Simulation summary

Q: What does r2SCAN+rVV10 give for the ligand transfer F* + BCl3 → Cl* + BFCl2, which hands Cl to a top Hf atom (originally bonded to 6 F; already with 2 Cl in place of as many F) on HfF$_4$(100) facet (1.52 nm² slab cell) (remark: other bonds change too)?
A: The product-state length of the new Cl-Hf bond is 2.37 Å.